First-principles data

hafnium zirconium nickel antimonide HfZr2Ni4Sb4 (No. 121)
functional: r2SCAN
bulk modulus: 119 GPa

magnesium iron selenide MgFe2Se4 (No. 2)
functional: r2SCAN
max. atomic moment: 3.49 μ_B
spontaneous magnetization: 0.00 T
E(lowest non-FM order) − E(FM): -121.1 meV per magnetic atom

calcium cobalt arsenide CaCo2As2 (No. 139)
functional: r2SCAN
mean atomic volume: 16.2 A^3/atom

BeN4Si2Zn (No. 82), (101)-oriented surface
functional: r2SCAN
remark: may be polar
γ_surf: 3.00 J/m²